HfZr2BC (space group C2/c, no. 15)
functional: r2SCAN
average distance between C and its 6 nearest neighbours: 2.337 Å
average distance between B and its 6 nearest neighbours: 2.386 Å